With r²SCAN, we obtain for SrAuSi3 in I4mm, No. 107 a real part of the dielectric constant at a wavelength of 633 nm of 8.3 and an imaginary part of the dielectric function at 633 nm of 22.